DFT results

At the r2SCAN level, PdYP [P6_3/mmc] shows an unscreened Drude plasma energy of 2.86 eV, a lowest principal unscreened plasma frequency of 2.05 eV, a lowest bulk plasmon energy of 16.86 eV, a fraction of incident sunlight absorbed by an opaque specimen of 55 %, a luminous transmittance of a 10 nm thick film of 27 % and a width of the hyperbolic region of 0.17 eV.
At the r2SCAN+rVV10 level, RbAuBr6 [P-1] shows a Rb 4p orbital occupancy per atom of 6.0, a centre of gravity of the occupied Rb 4p states with respect to the top of the valence band of -9.32 eV, an Au 5d orbital occupancy per atom of 9.2, a centre of gravity of the occupied Au 5d states with respect to the top of the valence band of -3.90 eV, a Br 4p orbital occupancy per atom of 5.3 and a centre of gravity of the occupied Br 4p states with respect to the top of the valence band of -1.76 eV.
According to r2SCAN, ZnRh3La3 [Cmcm] has an ωp of 2.47 eV, a vF,rms of 2.92 ×10⁵ m/s, a ρ·λ of 25.4 ×10⁻¹⁶ Ω m², a lowest Drude plasma frequency of 1.94 eV, a Drude plasma energy (maximum over directions) of 3.11 eV and a resistivity–mean free path product along the best axis of 17.1 ×10⁻¹⁶ Ω m².
At the r2SCAN level, CrW2V [P4/mmm] shows an unscreened Drude plasma energy of 6.48 eV, a lowest principal unscreened plasma frequency of 6.41 eV, a lowest bulk plasmon energy of 16.96 eV, a fraction of incident sunlight absorbed by an opaque specimen of 37 %, a luminous transmittance of a 10 nm thick film of 16 % and a width of the hyperbolic region of 0.00 eV.